When S substituting for P (3-fold site) in RhNiP (P31m) (1 in 9) is calculated with DFT-PBEsol, the density of states within about 0.4 eV of the Fermi level is 0.430 states/eV per atom.

When HfCoSi (P4/nmm) is calculated with TM, the density of states within about 0.4 eV of the Fermi level is 0.612 states/eV per atom.

We ran r2SCAN+rVV10 on a neutral O vacancy (site 2 of 5) in CdSn7O8 (Pmm2) (32-atom cell) (remark: doubtful: the average over energy may be far from the value at the Fermi level itself, and can even change the other way) and found that its density of states within about 0.4 eV of the Fermi level is 0.071 states/eV per atom.

We ran DFT-PBEsol on CuAuIn4 (I422) and found that its density of states within about 0.4 eV of the Fermi level is 0.345 states/eV per atom.

When the Ti_Ca defect (next to 12 Al, 3 Ba and 1 Ca) in BaCa3Al8 (P3m1) (on 1 of 9 sublattice sites) is calculated with DFT-PBEsol, the density of states within about 0.4 eV of the Fermi level is 0.532 states/eV per atom, the spin polarisation near the Fermi level is 0.07 %, the net spin moment of the cell is 0.690 μB and the largest spin moment on one atom is 0.603 μB.

When Pd5Au4Ag2 (P-1) is calculated with DFT-PBEsol (remark: doubtful), the density of states within about 0.4 eV of the Fermi level is 0.623 states/eV per atom.

We ran BEEF-vdW on the Au_Pt defect in HfPtNi4 (F-43m) (on 1 of 4 sublattice sites) and found that its density of states within about 0.4 eV of the Fermi level is 1.148 states/eV per atom.

When the Si_Sn defect (site 1 of 3) in MgMn6Sn6 (P6/mmm) (with 16.7% silicon) is calculated with DFT-PBEsol, the density of states within about 0.4 eV of the Fermi level is 0.636 states/eV per atom, the spin polarisation near the Fermi level is -22.20 % and the largest spin moment on one atom is 2.203 μB.